First-principles data

PBEsol predicts that AlB3N2P2 (Pmm2) has a volume of 11.7 Å^3/atom.
PET-MAD-S 1.6+D3(BJ) (machine-learned potential) gives BiTeF (P63mc) a lowest optical phonon frequency at Γ (imaginary shown as negative) of 12.44 cm^-1.
r²SCAN predicts that the Ti-Ta-Ni-Al compound TiTa2NiAl8 (Pmm2) has a volume of 15.2 Å^3/atom.
MS0 gives PtBaTeS6 (P-31c) a volume of 26.6 Å^3/atom.
r²SCAN gives the Ir-Al compound Ir3Al (I4/mcm) (15 GPa) a lattice parameter along the a axis of 5.169 angstrom, a length of lattice vector c of 8.067 angstrom, a volumetric mass density of 18.60 g cm⁻³, an average distance from each atom to its closest neighbor of 2.500 angstrom, a minimum first-shell coordination distance d_min of Al of 2.471 angstrom and a largest Al–ligand distance in the first coordination shell of 2.585 angstrom.
WC predicts that strontium thallium arsenide (SrTl2As2) (R-3m) has an E_f of -0.41 eV atom⁻¹.
r²SCAN predicts that hexagonal tungsten carbide ((11-20) biaxial strain, ε∥ = +1.5%, ε⊥ = 0) has an average distance from each atom to its closest neighbor of 2.219 angstrom, a minimum first-shell coordination distance d_min of W of 2.219 angstrom and a largest W–ligand distance in the first coordination shell of 2.230 angstrom.
LDA gives LiNbO3-type magnesium titanate (uniaxial strain ε = +0.75% along [1-100]) a directional harmonic mean hole mass ⟨1/mh*⟩⁻¹ of 1.836 m₀.
PBEsol predicts that WNi4 (I4/m) has a lattice parameter along the a axis of 5.667 angstrom, a length of lattice vector c of 3.510 angstrom, a volumetric mass density of 12.33 g cm⁻³ and an average distance from each atom to its closest neighbor of 2.504 angstrom. As measured, it has a = 5.73, c = 3.533 Å (β, D1a MoNi4-type).
r²SCAN predicts that the Ca-Pt-Zn-Ga compound CaPt2ZnGa (P4/nmm) has an E_f of -0.89 eV atom⁻¹.
WC gives tantalum germanide (TaGe) (F-43m) a volume of 24.3 Å^3/atom.
optB86b-vdW gives carbon tetrafluoride phase II (1 GPa) an average electron effective mass of 0.68 m₀.